Computed values

[HSE06 hybrid DFT] orthorhombic LuBiO₃(1 0 0) surface in Pnma, film 6.1 angstroms in thickness: calculated band gap = 3.5 eV
[DFT (PBEsol)] tetragonal Ti₅V₃N₂ in I4/mmm (remark: doubtful: the cell and its end members may not have kept one structure): mixing enthalpy with respect to Pm3̄m Ti₄N and Pm3̄m V₄N = -6.225 meV atom⁻¹
[EAM (force field)] Pt2Co5Cu in Cmmm: isotropic aggregate VS = 2.046 km s⁻¹, Debye characteristic temperature from elastic data = 301.0 K
[DFT-LDA] tetragonal CaTi₂Ga₄(1 0 0) surface in I4/mmm, film 10.2 angstroms in thickness: DOS within ~0.2 eV of EF = 0.804 states/eV per atom
[DFT (PBEsol)] tetragonal PdAu₆ in P4/mmm, neutral vacant Pd site, 28-atom simulation cell: DOS within ~0.4 eV of EF = 0.297 states/eV per atom
[HSE06 hybrid DFT] monoclinic Nb₂NiGe₂(1 0 0) surface in C2/m, film 4.3 angstroms in thickness (remark: doubtful): DOS within ~0.2 eV of EF = 0.440 states/eV per atom
[r2SCAN meta-GGA] In5AlP6 in R3: average electron effective mass = 0.11 m_0
[DFT-LDA] Bi₂S₂Se, Br-on-Se substitution in a sheet, 1 out of 7 (remark: doubtful: it includes the strain energy of another functional's geometry): substitutional energy = -0.3 eV
[r2SCAN meta-GGA] Mo2Ru3Co2 in P3m1: DOS within ~0.4 eV of EF = 0.941 states/eV per atom, spin polarization near EF = -21.50 %, largest on-site spin moment = 2.022 μB
[vdW-DF3-opt1] trigonal ZrTiNb₂N₄ in P3m1, S-on-N substitution (next to 3 Nb and 3 Ti), 1 out of 16: DOS within ~0.4 eV of EF = 0.331 states/eV per atom
[optB88-vdW] HfZrAs2S2 in Imm2, (100) surface, 5.3 Å film (remark: doubtful): DOS within ~0.2 eV of EF = 0.401 states/eV per atom
[r2SCAN+D3(BJ)+SOC] triclinic HgTeCl in P1̄, 2D sheet, 4L: ionization potential (IP) = 5.5 eV